low-density a-InGaZnO4 (ρ = 5.53 g/cm³), O atom (bonded to 2 Ga and 1 Zn; 2.97 Å from the defect) at an O vacancy (charge 0; the missing O was bonded to 1 In, 2 Ga and 1 Zn; nearest metals Ga at 1.7 Å, Zn at 1.8 Å, In at 2.4 Å, Ga at 2.5 Å and Ga at 3.4 Å) / r2SCAN meta-GGA (remark: not checked against measurements; a learned potential made the glass; with the core hole its sign may differ) / initial-state O 1s binding-energy shift (relative to its element's mean in the defect-free film): 0.30 eV / initial-state O 1s binding-energy shift (relative to the same atom without the defect): -0.22 eV